DFT results

Compound	Symmetry	Case	Theory	Remark	Result	experiment
GaN(10-10), with one NH2 on each top Ga and one H on each top N	-	band of the symmetric N-H stretch of weakly hydrogen-bonded NH2 bonded to Ga (4 modes per cell) at the reacting site before the step N-H* + HfCl4 → N-HfCl3* + HCl, 1.0 nm² cell	DFT-PBEsol	-	mean length of the stretching bonds 1.032 Å	-
amorphous In-Zn mixed oxide with a molar In-to-Zn ratio of 1:5	-	O atom (bonded to 1 In and 3 Zn at 1.93 to 2.10 Å), defect-free, melt-quenched sample 6	DFT-r2SCAN	such values missed their lab check; a learned potential made the glass	quadrupole coupling C_Q of ¹⁷O 2.52 MHz; field-gradient asymmetry η 0.47	-
amorphous Ga-Zn mixed oxide with a molar Ga-to-Zn ratio of 1:1	-	Ga atom (bonded to 4 O; 3.65 Å from the defect) at an O vacancy holding one H (charge +1; as H on metal; the missing O was bonded to 2 Ga and 1 Zn; nearest metals Ga at 1.8 Å, Zn at 2.0 Å, Ga at 2.8 Å, Ga at 3.5 Å and Ga at 3.6 Å)	DFT-r2SCAN	such values missed their lab check; a learned potential made the glass	quadrupole coupling C_Q of ⁷¹Ga -16.3 MHz; field-gradient asymmetry η 0.73	-
tetragonal-phase (P4mm) BaTiO3 (001) capacitor with a SrO-ended SrRuO3(001) lower electrode and an Ir(001) upper electrode, shorted	-	17 cation planes, TiO2-terminated, cubic perovskite SrRuO3 and fcc Ir electrodes strained to the film, abrupt single-domain model, P down, planes numbered from the top interface	r²SCAN+rVV10	not checked against measurements	mean cation Bader charge in cation plane 13 2.29 e; mean cation Bader charge in cation plane 14 1.56 e; mean cation Bader charge in cation plane 15 2.29 e; mean cation Bader charge in cation plane 16 1.56 e; mean cation Bader charge in cation plane 17 2.28 e	-
regular Ge-Ge bond with 2 added F atoms near the nitrided GeO2/Ge(001) interface	-	in the germanium, 1.1 Å away from interface 2	DFT-r2SCAN	one site in one model; its rebonding leaves an atom further out short of a bond; includes a wider rearrangement of the stack; not checked against measurements	binding energy (positive if bound) relative to 2 free F atoms (charge +1 before and after) 7.66 eV	-
bond-breaking step Ti(CH3)Cl* → TiCl* + CH3* on C54-TiSi2(131) (a < b < c) terminated in Si/Ti	-	-	rev-vdW-DF2	this method puts whole depositions too far uphill	reaction energy (each species adsorbed separately) 0.83 eV	-
zincite (ZnO)	-	pair made of a Mg substitutional on Zn and an Ag substitutional on Zn, net charge -1 e	DFT-r2SCAN	such values missed their lab check	initial-state O 1s binding-energy shift from the perfect crystal (one atom 4.6 Å from the defect's centre) -0.24 eV	-
CdCl2 on ZrSe2 (antiparallel heterobilayer, AbC AcB → AbC BaC sliding)	-	stacking notation starts at the bottom, capitals mark anions, common in-plane lattice imposed on the layers	optB86b-vdW	not checked against measurements	lattice constant 3.782 Å; change in the electrostatic potential step (vacuum above minus below) -35.1 mV; switchable 2D polarization (half the magnitude of the change in the vertical dipole per area) 0.155 pC/m	-
monoclinic HfO2	P21/c	pair made of a Zr substitutional on Hf and a Nb substitutional on Hf, charge -1, spin 1, about C1 symmetry, nucleus: Nb with 7 O at 2.11 to 2.28 Å, part of the defect and with the most spin	DFT-HSE06	transition-metal guests' couplings missed their lab check; much of the isotropic part may be the PAW potential's error; the PAW potential put a test molecule's isotropic part far off; the orbital term is left out, and may be large	principal ⁹³Nb hyperfine value (smallest in size) -204 MHz; principal ⁹³Nb hyperfine value (middle in size) -259 MHz; principal ⁹³Nb hyperfine value (largest in size) -305 MHz; core-polarization part of the isotropic ⁹³Nb hyperfine coupling -43.7 MHz	-
aqueous [Ti(C6H4O2)(OH)(H2O)4]⁺ ion	-	pentagonal bipyramidal, singlet, ligand bound by 2 phenolic O; ligand, in any protonation state: catecholate	ωB97M-V/SMD//B3LYP-D4 with no outer waters	-	HOMO energy -8.073 eV; LUMO energy (may be a diffuse state) -0.089 eV; continuum solvation energy -341.0 kJ/mol; dipole moment (about the center of mass) 17.31 D	-
hexagonal MoSe2 (2H, P63/mmc) with 6.25% O occupancy of the Se site (2.0×10²¹ O atoms/cm³)	-	bulk layered host at its undoped r2SCAN+rVV10 lattice constants, regularly spaced neutral dopants, without spin-orbit effects	r²SCAN on r²SCAN+rVV10 geometries	not checked against measurements	energy of the conduction valley at 0.25 of the way from K to H relative to the band edge (undoped host) 0.179 eV; change on doping in the energy of the conduction valley at 0.25 of the way from K to H relative to the band edge -0.256 eV; depth of the valence valley at K below the valence band edge (undoped host) 0.322 eV; change on doping in the depth of the valence valley at K below the valence band edge 0.203 eV	-
the reaction AlCpCl2* → AlCpCl* + Cl* on Al/Cu-terminated θ-CuAl2(101)	-	-	optB88-vdW//rev-vdW-DF2	the same calculation in rev-vdW-DF2 missed its lab check	activation barrier from the adsorbed reactant 0.08 eV; energy of the transition state relative to the gas-phase reactant -1.66 eV	-
single layer of In2Te3 adopting an α-In2Se3-type lattice	-	uniform polarization reversal at fixed lattice	DFT-PBEsol	not checked against measurements; the gap closes away from the polar form, so it's sensitive to the k-mesh	switching barrier 46.54 meV per 5-atom cell	-
zinc blende AlN with Mg on 4.17% of the cation sites and Ge on 4.17% of the cation sites	-	stress-free, one quasi-random Al44Mg2Ge2N48 cell	r²SCAN+rVV10	not checked against measurements	energy relative to the wurtzite phase 55.9 meV per formula unit	-
aqueous cleavage of the Si-O bond of SiF-O at a corner of the prism Si6O9, on the edge between its two triangles, whose other corners bear H (a cluster model of SiO2) by HF2⁻	-	extra explicit waters: 3, etchant: 1 M, mechanism: associative	ωB97M-V/SMD//B3LYP-D4	this method missed its lab check	electronic energy of the reactant complex relative to the separated reactants -30.0 kJ/mol; electronic energy of the first transition state relative to the separated reactants (Si-F forms) -28.6 kJ/mol; electronic energy of the first intermediate relative to the separated reactants (adduct) -57.9 kJ/mol; electronic energy of the second transition state relative to the separated reactants (Si-F forms and H transfer) -46.3 kJ/mol; electronic energy of the second intermediate relative to the separated reactants (adduct) -64.2 kJ/mol; electronic energy of the third transition state relative to the separated reactants (H transfer) -62.4 kJ/mol	-
InGaZnO4:Mn (R3m, 11.1% substitution on the In site, [Mn] = 1.4×10²¹ cm⁻³)	-	Ga/Zn layer-ordered crystal, periodic neutral dopants, pristine r2SCAN cell, no SOC	HSE06 on r²SCAN geometries	not checked against measurements; one dopant per cell can't show mixed charge states	number of free carriers per dopant in the host's bands 0.00	-
reaction Ni(CH2CHCH2)Cp(g) + 3 CH3CH(CH3)OH(g) → Ni(s) + 3 CH3C(CH3)O(g) + 8/3 CH3CHCH2(g)	-	-	ωB97M(2) with measured sublimation enthalpies	the same calculation in ωB97M-V missed its lab check	reaction enthalpy at 298 K 1.15 eV	-
clean α-Al2O3(0001)	-	N atom (in C6H16NSi; bonded to 2 C and Si, and to Al of the surface) of the adsorbed product of the step SiH3* → SiH2* + H* (earlier: SiH3(NiPr2) dissociates at its bond to NiPr2), adsorbate coverage of 0.73 per nm²	PBEsol ΔSCF on r²SCAN+rVV10 geometries	its lab check passed, but had no case like this; the product may have lower forms	core-level N 1s binding energy (from the vacuum level of the adsorbate-free surface, calibrated to one measured line) 403.20 eV	-
c-BN	-	pair made of a B monovacancy and a Si substitutional on B, ground-state structure at each charge state q	DD-r²SCAN	not checked against measurements	relaxation volume (charge -1, Fermi level at the valence band top) 8.1 Å³; relaxation volume (charge -1, Fermi level at the conduction band bottom) 7.5 Å³; slope of the formation energy with tensile biaxial strain in the (001) plane (charge -1, Fermi level at the valence band top, minimum over orientations) -351 meV/%; slope of the formation energy with tensile biaxial strain in the (001) plane (charge -1, Fermi level at the valence band top, maximum over orientations) -276 meV/%; slope of the formation energy with tensile strain under uniaxial stress along [110] (charge -1, Fermi level at the valence band top, minimum over orientations) -201 meV/%; slope of the formation energy with tensile strain under uniaxial stress along [110] (charge -1, Fermi level at the valence band top, maximum over orientations) -78 meV/%	-
TiB2	P6/mmm	Ga on B's site, rich limits set by the pure elements or spontaneous vacancies, ignoring other compounds	DFT-r2SCAN	not checked against measurements; may not be converged with the cell's size	solution energy (Ti-rich, Ga from bulk Ga) 2.46 eV; solution energy (B-rich, Ga from bulk Ga) 4.14 eV	-
W (701) surface	Im-3m	unreconstructed (100) vicinal	LDA on rescaled PBEsol geometries	not checked against measurements	work function 4.39 eV	W (Im-3m): work function 4.55 eV (thermionic)
low-density non-crystalline InGaZnO4 (mass density 5.53 g/cm³)	-	O atom (bonded to 1 In and 2 Ga; 3.48 Å from the defect) at interstitial H (charge +1; as a hydroxyl; nearest metals In at 2.5 Å, In at 2.6 Å, Ga at 2.9 Å, In at 3.2 Å and In at 3.5 Å)	LAK on r²SCAN geometries	such values missed their lab check; a learned potential made the glass	quadrupole coupling C_Q of ¹⁷O 5.08 MHz	-
NiSi2	Fm-3m	random substitution of silicon by fluorine, 2.9 defects per 100 lattice sites, i.e. 4% of the Si sublattice, static lattice, directionally averaged	PBEsol + Kubo-Greenwood	many defects may have changed form on relaxing; not fully relaxed	residual resistivity 72.4 μΩ cm; residual resistivity per defect concentration 25 μΩ cm per % of sites	-
gas-phase protonolysis CpRh(CO)2 + HBr → RhBr(CO)2 + CpH	-	-	ωB97M-V//ωB97X-D3(BJ)	-	Eckart tunneling factor at the highest transition state (100 °C) 2.2; Eckart tunneling factor at the highest transition state (200 °C) 1.7; Eckart tunneling factor at the highest transition state (300 °C) 1.4; Eckart tunneling factor at the highest transition state (400 °C) 1.3	-